When the cleavage of the Si–O bond in the Sn silicate model cluster SiF₃-OSn(OH)₃ by aqueous HF₂⁻ (associative pathway, 3 additional explicit waters, etchant concentration 1 mol/L) is calculated with ωB97M-V/SMD//B3LYP-D4 (remark: this method missed its lab check; in ωB97M-V/SMD it lies below a neighboring minimum, so is no barrier from that side; includes the metal's uptake of water; the metal may hold too few waters; forms with a further bridge, which can be much lower, were left out), the Gibbs energy of the fourth transition state relative to the separated reactants (2 H transfers, 25 °C) is -72.4 kJ/mol.

We ran PBE0-D3(BJ)/SMD//B3LYP-D4 on the aqueous cleavage of the Si-O bond of the silicon oxynitride cluster model Si(NH₂)₃-OSiH₃ by HF with H₃PO₄ (3 additional explicit water molecules, 1 M preassociated etchant, associative pathway) (remark: this method missed its lab check) and found that its Gibbs energy of the fourth transition state relative to the separated reactants (Si-O forms and H transfer, 25 °C) is -42.9 kJ/mol, its Gibbs energy of the fourth intermediate relative to the separated reactants (adduct, 25 °C) is -138.0 kJ/mol, its Gibbs energy of the fifth transition state relative to the separated reactants (Si-O breaks and 2 H transfers, 25 °C) is -42.3 kJ/mol and its Gibbs energy of the product complex relative to the separated reactants (25 °C) is -90.0 kJ/mol.

When the reaction of the silicon oxynitride model cluster Si(OSiH₃)₂(NH₂)-NHSiH₃ with aqueous H₂F₃⁻ to break the Si–N bond (associative pathway, 3 additional explicit waters, etchant concentration 1 mol/L) is calculated with ωB97M-V/C-PCM//B3LYP-D4 (remark: this method missed its lab check), the Gibbs energy of the fourth transition state relative to the separated reactants (Si-N breaks, 25 °C) is -20.0 kJ/mol and the Gibbs energy of the product complex relative to the separated reactants (25 °C) is -91.0 kJ/mol.

We ran DLPNO-CCSD(T)/CBS//B3LYP-D4 plus ωB97M-V/SMD solvation on NH₂O⁻-induced rupture of the Si–H bond of SiF₃-H in aqueous media (associative pathway, 3 additional explicit waters, etchant concentration 1 mol/L) (remark: this method missed its lab check) and found that its Gibbs energy of the fourth transition state relative to the separated reactants (Si-H breaks and H transfer, 25 °C) is -24.3 kJ/mol and its Gibbs energy of the product complex relative to the separated reactants (25 °C) is -153.7 kJ/mol.

We ran r²SCAN-D4/SMD//B3LYP-D4 on the aqueous-phase attack of the OH⁻ ion that cleaves the Si–N bond of SiF₃-NHSi(NH₂)₃ (a cluster representing silicon nitride) (associative pathway, 3 additional explicit waters, etchant concentration 1 mol/L) (remark: this method missed its lab check) and found that its Gibbs energy of the fourth transition state relative to the separated reactants (Si-N breaks, 25 °C) is -32.8 kJ/mol and its Gibbs energy of the product complex relative to the separated reactants (25 °C) is -92.1 kJ/mol.

We ran ωB97M-V/SMD//B3LYP-D4 on Al–P oxidation by H₂O₂(aq) in AlP modeled as the AlCl₂(H₂O)-PH₂ cluster (multistep oxidation in 1 M etchant with 3 extra explicit solvent waters) (remark: this method missed its lab check; probably too high, as this functional overestimates saddles with a long O-O bond; includes the metal's uptake of water; the metal may hold too few waters) and found that its Gibbs energy of the fourth transition state relative to the separated reactants (P-O forms, Al-P breaks, O-O breaks and 2 H transfers, 25 °C) is 20.3 kJ/mol.

When Si-O bond breaking by F⁻(aq) in SiO₂ modeled as a Si(OSiH₃)F₂-OSiH₃ cluster (associative pathway, 4 additional explicit waters, etchant concentration 1 mol/L) is calculated with r²SCAN-D4/SMD//B3LYP-D4 (remark: this method missed its lab check; in ωB97M-V/SMD it lies below a neighboring minimum, so is no barrier from that side), the Gibbs energy of the fourth transition state relative to the separated reactants (Si-O breaks, 25 °C) is 19.8 kJ/mol.

When the splitting of the silicon model compound SiF₃-Si(OH)₃ at the Si-Si bond by the HF₂⁻ anion in water (associative pathway, 3 additional explicit waters, etchant concentration 1 mol/L) is calculated with ωB97M-V/C-PCM//B3LYP-D4 (remark: this method missed its lab check), the Gibbs energy of the fourth transition state relative to the separated reactants (2 H transfers, 25 °C) is 34.9 kJ/mol and the Gibbs energy of the product complex relative to the separated reactants (25 °C) is -185.5 kJ/mol.